Computed values

DFT-r2SCAN gives monoclinic Pt3BiSbSe2 [C2/m, No. 12] a shortest Pt–Se distance of 2.46 angstrom, a shortest Pt–Sb distance of 2.63 angstrom and a shortest Pt–Bi distance of 2.87 angstrom.